Computed values

[HSE] ScTe (P63/mmc), (11-20) surface, 10.2 Å film: WF = 3.20 eV